formula & space group & case & functional & remark & result \\
\hline
BN & F-43m & Mg on B's site next to Mg on B's site, charge -1, spin 1/2, about C2v symmetry, nucleus: N with 2 B at 1.46 Å and 2 Mg at 1.86 Å, with the most spin & r2SCAN on HSE06 geometries & the sign means little, as η is near 1 & ¹⁴N nuclear quadrupole coupling constant -3.11 MHz \\
wurtzite AlN & P63mc & Cr on Al's site, charge -1, spin 2, about C3v symmetry, nucleus: N with 3 Al at 1.86 Å and 1 Cr at 2.03 Å, 2.03 Å from the atom with the most spin & r2SCAN on HSE06 geometries & - & ¹⁴N nuclear quadrupole coupling constant 0.41 MHz; spin density integrated over the atom's Voronoi cell 0.036 electrons \\
gallium mononitride & - & Li–Sc complex (Li_Ga–Sc_Ga), charge 0, spin 1, about Cs symmetry, nucleus: N with 2 Ga at 1.89 Å, 1 Li at 1.94 Å and 1 Sc at 2.02 Å, 3.29 Å from the atom with the most spin & r2SCAN on HSE06 geometries & - & ¹⁴N nuclear quadrupole coupling constant 1.56 MHz; spin density integrated over the atom's Voronoi cell 0.136 electrons \\